We ran r2SCAN + T-matrix and Boltzmann transport on Er on the Zn site (Er_Zn) in ZnInGaO4 (space group R3m) (ordered model, q = +1, n_def = 1×10²⁰ cm⁻³, without phonon-carrier scattering) (remark: this method missed its lab check on dopants that give free carriers; the defect's scattering is probably a little low; the real, disordered material conducts heat much less well) and found that its average phonon-defect scattering rate at 0.5 THz is 0.055 ns⁻¹, its average phonon-defect scattering rate at 1 THz is 1.2 ns⁻¹, its average phonon-defect scattering rate at 1.5 THz is 17 ns⁻¹ and its average phonon-defect scattering rate at 2 THz is 79 ns⁻¹. We ran HSE06 (partly with r2SCAN force constants) + T-matrix and Boltzmann transport on vanadium on the C site in beta-SiC (charge state +1, 2 unpaired electrons, off-site V resembling a vacancy-interstitial pair, free-carrier scattering neglected, defect concentration 1 × 10²⁰ cm⁻³) (remark: the same calculation in r2SCAN missed its lab check on dopants that give free carriers; the defect's scattering is probably a little low; leaves out scattering by the defect's spin or reorientation) and found that its average phonon-defect scattering rate at 2 THz is 1.8 ns⁻¹, its average phonon-defect scattering rate at 3 THz is 87 ns⁻¹, its average phonon-defect scattering rate at 4 THz is 120 ns⁻¹, its average phonon-defect scattering rate at 6 THz is 150 ns⁻¹, its average phonon-defect scattering rate at 8 THz is 230 ns⁻¹ and its average phonon-defect scattering rate at 12 THz is 170 ns⁻¹.